Computed values

compound & case & theory & remark & result \\
\hline
oxidative addition of CH$_3$CH$_2$I to Rh(acac)(cod) in the gas phase, giving Rh(C$_2$H$_5$)(acac)(cod)I & acac: acetylacetonate, cod: 1,5-cyclooctadiene & PBE0-D3(BJ)//ωB97X-D3(BJ) & the same calculation in ωB97M-V missed its lab check on activation energies; backside and radical paths weren't searched & activation enthalpy ΔH‡ at 298 K for the singlet pathway from isolated reactants 129.4 kJ/mol \\
gas-phase ligand exchange via proton transfer VCl$_4$ + (CH$_3$)$_3$CNH$_2$ → V((CH$_3$)$_3$CNH)Cl$_3$ + HCl & - & PW6B95-D3(BJ)//ωB97X-D3(BJ) & the same calculation in ωB97M-V missed its lab check on activation energies & enthalpy barrier at 298 K with respect to the free reactants on the doublet potential energy surface 34.6 kJ/mol \\